Calculations on BaVO2(PO4) (space group P2_1/c) with r2SCAN shifted to the HSE06 gap yield a direct-transition absorption onset at α = 1 × 10⁴ cm⁻¹ of 4.21 eV, a computed E_onset − Eg of 0.11 eV, a direct-transition absorption onset at α = 10 × 10⁴ cm⁻¹ of 4.50 eV, a direct contribution to the absorption coefficient at 589 nm of 0.00 per μm and a maximum theoretical PV efficiency for a 0.5-micrometer-thick absorber (direct absorption only) of 0.0 %.